First-principles data

Ru2Ba2O7 (space group Fd-3m); r2SCAN; density: 6.35 g/cm^3; energy relative to the most stable decomposition products: 217 meV per atom; atomization energy per atom: 5.06 eV/atom; density of states at the Fermi energy: 0.20 per eV per atom
SrAl2O4 (space group C2); AFQMC on cohesion (against r2SCAN); ΔE_coh (AFQMC − DFT): -0.04 eV/atom